First-principles data

[rev-vdW-DF2] SiI2 adsorbed on Si-terminated C54-TiSi2(111) (remark: some starts fell apart, so it may be short-lived): shortest bond from adsorbate Si to surface Ti = 2.49 Å, shortest bond from adsorbate Si to surface Si = 2.53 Å, longest I-Si bond length within the adsorbate = 2.54 Å